Simulation summary

the gas-phase dissociative ionization e⁻ + MnCp(CO)2(OH2) → Mn(CO)2(OH2)⁺ + Cp + 2 e⁻; r2SCAN-D4//ωB97X-D3(BJ) (remark: not checked against measurements); thermodynamic energy threshold E$_{thr}$ at 0 K 10.12 eV